First-principles data

With a test of r2SCAN's magnetic order (no splitting calculated), we obtain for orthorhombic perovskite DyCoO3 a mean AM spin splitting at the HSE06 level of 0.000 eV.